Simulation summary

According to r2SCAN, EuBe13 (space group Fm-3c, #226) has a heat of formation of -0.12 eV per atom. According to r2SCAN, Sc2AuSe (space group Cmcm, #63) has a reflectivity for light of wavelength 450 nm of 28 %, a reflectivity for light of wavelength 550 nm of 37 %, a reflectivity for light of wavelength 633 nm of 46 % and a reflectivity for light of wavelength 650 nm of 46 %. According to r2SCAN+rVV10, FrPd2Cl8 (space group P2/m, #10) has a heat of formation of -0.91 eV per atom. According to r2SCAN+rVV10, RbAgYCl6 (space group C2) has a hole eff. mass (b direction) of 3.0 m_0 and an a-axis hole mass mh,a of 20 m_0. At the r2SCAN level, Sc2RuIr (space group Fm-3m, #225) shows a B0 of 168 GPa. At the HSE06 level, Pb8MnFe2F24 (space group P21/c) shows a magnitude of the largest Mn magnetic moment within atomic spheres of 4.21 μ_B and a magnitude of the largest Fe magnetic moment within atomic spheres of 4.10 μ_B. At the r2SCAN level, Na3LiTi2F12 (space group P-421c) shows an effective hole mass parallel to the ab plane of 32 m_0. At the r2SCAN level, CaMg2In (space group Pmmn) shows a second-order elastic constant C11 of 85.4 GPa, a second-order elastic constant C12 of 11.7 GPa, a second-order elastic constant C13 of 28.4 GPa, a second-order elastic constant C22 of 79.4 GPa, a second-order elastic constant C23 of 27.9 GPa and a second-order elastic constant C33 of 40.4 GPa. According to r2SCAN+rVV10, BiCuSnTe3 (space group P21/m) (remark: metallic, and in good metals electrons carry most of the heat) has a bulk-to-shear modulus ratio of 2.02, a longitudinal wave velocity of 2.65 km/s, a sound velocity vT (shear mode) of 1.45 km/s, a mean sound velocity vm of 1.61 km/s, a θD of 153 K and a glass limit of κ_lat of 0.32 W/(m K). At the r2SCAN+rVV10 level, Li2Ba2USe5 (space group C2/m, #12) shows a calculated band gap of 0.60 eV. According to r2SCAN, LiAgCu2Cl4 (space group I-42m, #121) has a shortest Cu–Cl distance of 2.33 Å, a shortest Li–Cl distance of 2.36 Å and a shortest Ag–Cl distance of 2.58 Å. According to r2SCAN shifted to the HSE06 gap, ScCrN2 (space group R-3m, #166) has a zero-frequency electronic refractive index of 3.14, an electronic part of the relative permittivity (εel) of 9.86, an index of refraction at 589 nm of 3.52, a Δn (long-wavelength limit) of 0.048, an optical birefringence at 589 nm of 0.110 and a direct-transition absorption onset at α = 1 × 10⁴ cm⁻¹ of 2.51 eV.